{"compound": "AlHf6N4", "space_group": "R-3m", "method": "PBEsol", "computed VBM–CBM gap [eV]": 0.0}